crystal; system; method; remark; result
bare m-HfO2(001) surface; ordered monolayer of the sulfonic acid C10H5F17O3S (R-SO3H → RSO3* + H*, R = 1H,1H,2H,2H-perfluorodecyl, H* on a surface anion), 2.53 × 10¹⁴ molecules/cm², 2 per cell; optB88-vdW on rev-vdW-DF2 geometries; "not checked against measurements; the surface may rebuild to a lower form; includes a rearrangement of the surface"; ΔE_rxn per molecule (vs uncoated surface + gas, negative if favourable) -4.23 eV
alpha-quartz O2Si; pair made of zirconium at the silicon position and zirconium at the silicon position, charge +1, spin 1/2, about C1 symmetry, nucleus: Zr with 6 O at 1.90 to 2.83 Å, part of the defect, 2.17 Å from the atom with the most spin; HSE; the isotropic part lacks core polarization; axial hyperfine parameter b of ⁹¹Zr (defined by A∥ = a + 2b) -0.27 MHz